Computed values

rVV10 predicts that a gadolinium atom occupying a bismuth lattice site (Gd<sub>Bi</sub>) in rhombohedral Bi<sub>2</sub>Se<sub>3</sub> (1/14 substitution) has a substitution energy E<sub>sub</sub> of -3.60 eV.

DFT (PBEsol) predicts that a magnesium atom occupying a gold lattice site (Mg<sub>Au</sub>) in B11 TiAu (1/16 substitution) has a substitution energy E<sub>sub</sub> of 0.78 eV.

HSE06 hybrid DFT gives a nickel atom occupying an aluminum lattice site (Ni<sub>Al</sub>) in beta-Al<sub>2</sub>TiO<sub>5</sub> (1/12 substitution) a substitution energy E<sub>sub</sub> of 5.82 eV.

HSE06 hybrid DFT predicts that a zinc atom occupying a manganese lattice site (Zn<sub>Mn</sub>) in AlB2-type MnB<sub>2</sub> (1/8 substitution) has a substitution energy E<sub>sub</sub> of 2.30 eV.

MS0 predicts that Sb substituting for Se (site 3 of 7) in Ta2W2SSe7 in P3m1 (1 in 21) (remark: doubtful: it includes the strain energy of another functional's geometry) has a substitution energy E<sub>sub</sub> of 2.17 eV.

r2SCAN meta-GGA predicts that an arsenic atom occupying a silicon lattice site (As<sub>Si</sub>) (site 1 of 7) in SnSi<sub>13</sub> in Imm2 (1/26 substitution) has a substitution energy E<sub>sub</sub> of 0.49 eV.

DFT (PBEsol) predicts that Sn substituting for In in BaIn2Sb in P4mm (1 in 16) has a substitution energy E<sub>sub</sub> of 0.12 eV.

HSE06 hybrid DFT predicts that a tantalum atom occupying an aluminum lattice site (Ta<sub>Al</sub>) in chalcopyrite CuAlTe<sub>2</sub> (1/8 substitution) (remark: doubtful: it includes the strain energy of another functional's geometry) has a substitution energy E<sub>sub</sub> of 2.52 eV.

HSE06 hybrid DFT predicts that Hf substituting for Ta in TaZn2Al5 in C2/m (1 in 4) (remark: doubtful: it includes the strain energy of another functional's geometry) has a substitution energy E<sub>sub</sub> of -0.46 eV.

r2SCAN+rVV10 predicts that a chromium atom occupying a niobium lattice site (Cr<sub>Nb</sub>) (4-fold site) in Nb<sub>5</sub>Si<sub>3</sub> in Fmmm (1/20 substitution) has a substitution energy E<sub>sub</sub> of 0.84 eV.

r2SCAN+D3(BJ) predicts that a tellurium atom occupying a selenium lattice site (Te<sub>Se</sub>) (next to 2 Pt and 1 Zr) in HfZr<sub>2</sub>PtSe<sub>8</sub> in P2/m (1/16 substitution) has a substitution energy E<sub>sub</sub> of 0.35 eV.

r2SCAN+rVV10 gives a palladium atom occupying a copper lattice site (Pd<sub>Cu</sub>) in Cu<sub>2</sub>CdGeS<sub>3</sub>Te in Cm (1/8 substitution) (remark: doubtful: it includes the strain energy of another functional's geometry) a substitution energy E<sub>sub</sub> of 0.74 eV.

MACE-MPA-0 (machine-learned potential) predicts that a nitrogen atom occupying an oxygen lattice site (N<sub>O</sub>) (site 1 of 4) in Ba<sub>2</sub>Ta<sub>5</sub>O<sub>9</sub> in P4/mmm (1/18 substitution) has a substitution energy E<sub>sub</sub> of 2.04 eV.

DFT-LDA gives Bi substituting for Sn in Cu2CoSnSe4 in I-42m (1 in 4) (remark: doubtful) a substitution energy E<sub>sub</sub> of 0.63 eV.

HSE06 hybrid DFT predicts that a lead atom occupying an indium lattice site (Pb<sub>In</sub>) in InGa<sub>2</sub>As<sub>3</sub> in P1 (1/6 substitution) (remark: doubtful: it includes the strain energy of another functional's geometry) has a substitution energy E<sub>sub</sub> of 1.76 eV.

PET-MAD-S 1.6 (machine-learned potential) gives a fluorine atom occupying a chlorine lattice site (F<sub>Cl</sub>) (site 4 of 4) in W<sub>2</sub>NCl<sub>8</sub> in P-1 (1/24 substitution) (remark: doubtful: it includes the strain energy of another functional's geometry) a substitution energy E<sub>sub</sub> of -1.73 eV.